formula & system & method & remark & Nb 3d core-level binding energy shift relative to substitutional Nb on the Hf site in charge state +1 [eV] \\
\hline
monoclinic HfO2 & interstitial F complexed with Nb at the Hf position, charge 0, atom: Nb with 7 O at 1.90 to 2.26 Å, part of the defect & HSE06 ΔSCF on r²SCAN geometries & such values missed their lab check, which had only other elements & -0.32 \\